formula & system & theory & remark & E$_{t}$ − E$_{v}$ (+1/-1), Ge [eV] \\
\hline
interstitial H near the interface of GeO2 on Ge(110) & 0.9 Å into the amorphous GeO2 from interface 2, bonded to 1 O at charge +1, bonded to 1 O at charge -1 & TASK & one site in one model; includes a wider rearrangement of the stack; the H stays a proton, with its electrons on the stack's own atoms; the same calculation in HSE06 missed its lab check & 0.35 \\